Simulation summary

| Formula | Symmetry | Functional | Energy of formation [eV/atom] |
|---|---|---|---|
| LiBa2AgSb2 | P-6m2 | vdW-DF-cx | -0.9 |